{"formula": "tetragonal BaCuP", "sg": "I4₁md, No. 109", "xc": "r2SCAN shifted to the HSE06 gap", "refractive index perpendicular to the c axis at 589 nm": 3.98, "refractive index at 589 nm for light polarized along c": 5.12}
{"formula": "orthorhombic K₂SbO₂(PO₄)", "sg": "Pnma, No. 62", "xc": "r2SCAN shifted to the HSE06 gap", "refractive index along the a axis at 589 nm": 1.64, "refractive index along the b axis at 589 nm": 1.66, "refractive index at 589 nm for light polarized along c": 1.63}
{"formula": "monoclinic C₅H₃CdN₅O₂", "sg": "P2₁/c, No. 14", "xc": "r2SCAN+rVV10 shifted to the HSE06 gap", "RI at 589 nm (12° from the c axis)": 1.67, "n(589 nm) at 21° from the a axis": 1.95, "refractive index along the b axis at 589 nm": 1.98}
{"formula": "rhombohedral CeCdPN", "sg": "R3̄m, No. 166", "xc": "r2SCAN shifted to the HSE06 gap", "refractive index perpendicular to the c axis at 589 nm": 4.53, "refractive index at 589 nm for light polarized along c": 5.16}
{"formula": "monoclinic BaPd₂Se₄", "sg": "P2₁/m, No. 11", "xc": "r2SCAN+rVV10 shifted to the HSE06 gap", "RI at 589 nm (39° from the c axis)": 4.39, "refractive index along the b axis at 589 nm": 4.25, "n(589 nm) at 19° from the a axis": 4.58}
{"formula": "triclinic C₁₄H₁₅NO₆", "sg": "P1̄, No. 2", "xc": "r2SCAN+rVV10 shifted to the HSE06 gap", "principal refractive index at 589 nm (24° from b)": 1.58, "refractive index along a* (λ = 589 nm)": 1.81, "RI at 589 nm (13° from the c axis)": 1.96}
{"formula": "KFe2PdBr8", "sg": "Cm", "xc": "r2SCAN+U+rVV10 shifted to the HSE06 gap", "n(589 nm) at 6° from the a axis": 2.09, "refractive index along the b axis at 589 nm": 2.16, "refractive index at 589 nm approximately along c*": 2.32}
{"formula": "monoclinic K₃TiOF₅", "sg": "Cm, No. 8", "xc": "r2SCAN shifted to the HSE06 gap", "refractive index along the b axis at 589 nm": 1.47, "RI at 589 nm (21° from the c axis)": 1.47, "n(589 nm) at 55° from the a axis": 1.60}
{"formula": "Ba2GeAs2", "sg": "P21/c", "xc": "r2SCAN+rVV10 shifted to the HSE06 gap", "refractive index along a* (λ = 589 nm)": 3.29, "refractive index along the b axis at 589 nm": 3.48, "refractive index at 589 nm for light polarized along c": 4.29}
{"formula": "rhombohedral CoGaO₃", "sg": "R3̄, No. 148", "xc": "r2SCAN+U shifted to the HSE06 gap", "refractive index perpendicular to the c axis at 589 nm": 2.33, "refractive index at 589 nm for light polarized along c": 2.32}
{"formula": "monoclinic CsUBr₅", "sg": "C2/c, No. 15", "xc": "r2SCAN+U shifted to the HSE06 gap", "RI at 589 nm (12° from the c axis)": 1.78, "n(589 nm) at 37° from the a axis": 1.85, "refractive index along the b axis at 589 nm": 1.86}
{"formula": "monoclinic CaAgVO₄", "sg": "P2₁/m, No. 11", "xc": "r2SCAN shifted to the HSE06 gap", "refractive index along the b axis at 589 nm": 1.86, "n(589 nm) at 18° from the a axis": 1.91, "RI at 589 nm (14° from the c axis)": 1.96}
{"formula": "Rb3WH7", "sg": "Fmm2", "xc": "r2SCAN shifted to the HSE06 gap", "refractive index along the a axis at 589 nm": 1.80, "refractive index along the b axis at 589 nm": 1.81, "refractive index at 589 nm for light polarized along c": 1.81}
{"formula": "Ga2TeSe2", "sg": "Cc", "xc": "r2SCAN+rVV10 shifted to the HSE06 gap", "n(589 nm) at 23° from the a axis": 3.17, "refractive index along the b axis at 589 nm": 3.25, "RI at 589 nm (53° from the c axis)": 3.42}
{"formula": "C10H18O6", "sg": "P21/c", "xc": "r2SCAN+rVV10 shifted to the HSE06 gap", "refractive index along the b axis at 589 nm": 1.61, "RI at 589 nm (29° from the c axis)": 1.62, "n(589 nm) at 30° from the a axis": 1.64}
{"formula": "triclinic NaAuI₆", "sg": "P1̄, No. 2", "xc": "r2SCAN+rVV10 shifted to the HSE06 gap", "n(589 nm) at 42° from the a axis": 2.42, "RI at 589 nm (44° from the c axis)": 2.89, "n(589 nm) at 48° from the a axis": 3.65}
{"formula": "tetragonal CrTiMoO₆", "sg": "P4₂nm, No. 102", "xc": "r2SCAN+U shifted to the HSE06 gap", "refractive index perpendicular to the c axis at 589 nm": 3.26, "refractive index at 589 nm for light polarized along c": 3.16}
{"formula": "monoclinic Mg₄MnSe₅", "sg": "Cm, No. 8", "xc": "r2SCAN+rVV10 shifted to the HSE06 gap", "RI at 589 nm (51° from the c axis)": 2.21, "n(589 nm) at 22° from the a axis": 2.21, "refractive index along the b axis at 589 nm": 2.24}
{"formula": "monoclinic LiNiOF₂", "sg": "P2₁/c, No. 14", "xc": "r2SCAN+U shifted to the HSE06 gap", "RI at 589 nm (44° from the c axis)": 1.58, "n(589 nm) at 14° from the a axis": 1.68, "refractive index along the b axis at 589 nm": 1.69}
{"formula": "triclinic C₁₉H₁₅O₂P", "sg": "P1̄, No. 2", "xc": "r2SCAN+rVV10 shifted to the HSE06 gap", "n(589 nm) at 51° from the a axis": 1.82, "RI at 589 nm (40° from the c axis)": 1.92, "principal refractive index at 589 nm (44° from b)": 1.99}
{"formula": "monoclinic RbSc₂Cl₆", "sg": "C2/m, No. 12", "xc": "r2SCAN+rVV10 shifted to the HSE06 gap", "RI at 589 nm (26° from the c axis)": 1.72, "n(589 nm) at 24° from the a axis": 1.78, "refractive index along the b axis at 589 nm": 2.21}
{"formula": "hexagonal Gd₂O₂Se", "sg": "P6₃/mmc, No. 194", "xc": "r2SCAN shifted to the HSE06 gap", "refractive index perpendicular to the c axis at 589 nm": 2.33, "refractive index at 589 nm for light polarized along c": 2.38}
{"formula": "monoclinic KLa₂NbO₆", "sg": "C2/m, No. 12", "xc": "r2SCAN shifted to the HSE06 gap", "RI at 589 nm (29° from the c axis)": 1.98, "refractive index along the b axis at 589 nm": 2.01, "n(589 nm) at 13° from the a axis": 2.01}
{"formula": "orthorhombic TlCeZnTe₃", "sg": "Cmcm, No. 63", "xc": "r2SCAN+rVV10 shifted to the HSE06 gap", "refractive index along the a axis at 589 nm": 3.03, "refractive index along the b axis at 589 nm": 2.89, "refractive index at 589 nm for light polarized along c": 2.91}